With ωB97M(2) with measured sublimation enthalpies and rev-vdW-DF2's formation energy of the solid, we obtain for the reaction [CoCl2]2(g) + 2 SiH2Cl2(g) → Co2Si(s) + SiCl4(g) + 4 HCl(g) (remark: the same calculation in ωB97M-V missed its lab check) an enthalpy of reaction at 298 K of -1.85 eV. With ωB97M(2) with measured sublimation enthalpies, we obtain for the reaction Mo(CH2CHCH2)4(g) + 12 O2(g) → Mo(s) + 12 CO2(g) + 10 H2(g) (remark: the same calculation in ωB97M-V missed its lab check) an enthalpy of reaction at 298 K of -51.05 eV.